(2×1)-reconstructed silicon (100) surface with one fluorine atom bonded to each dimer atom, recoil ejection of F from the surface, kick 50° from the outward normal at a random open azimuth to the F atom, which has 1 F-Si bond to the surface and is outermost, 1.18 nm² cell at 0 K by r2SCAN meta-GGA (remark: Bader's method divides the host's own bonds unreliably) -> mean partial charge from Bader analysis on the silicon attached to it before momentum transfer 0.82 e